Simulation summary

* Ag4CuIn (Amm2), (010) surface, 7.4 Å film: GGA-PBEsol E<sub>surf</sub> 1.00 J/m2
* potassium lanthanum fluoride (K<sub>3</sub>LaF<sub>6</sub>) (C2/m, No. 12), (0 1 0) facet, t<sub>film</sub> = 10.0 Å: GGA-PBEsol E<sub>surf</sub> 0.26 J/m2